Computed values

r²SCAN+SOC run on tetragonal Ru2IrSi3 in P4/mmm, (101) surface, 11.2 Å thick finished: WF = 4.7 eV
SCAN+rVV10 run on MgScZr, (100) thin film, thickness: approx. 8 Å finished: WF = 3.3 eV
PBEsol run on rhombohedral Y4Ag2ZnAl in R-3m, (10-10) surface, 5.8 Å thick finished: WF = 3.4 eV
HSE06 run on tetragonal HfRuPtSi2 in I-4m2, (100) surface, 3.9 Å thick finished: WF = 4.5 eV
rVV10 run on HfVSe4 in P21/m, sheet, 1 layer finished: WF = 5.6 eV
HSE06 run on orthorhombic Mg2La3Pt2AuIn in Amm2, (010) surface, 19.7 Å thick finished: WF = 2.7 eV
HSE12s run on rhombohedral Fe2Co2Ni in R3m, (11-20) surface, 6.2 Å thick (remark: doubtful) finished: WF = 3.7 eV
r²SCAN run on MgCoGa2, (010) thin film, around 7 Å in thickness, indices relative to the ordered structure's axes, outermost Ga exchanged for In finished: WF = 4.4 eV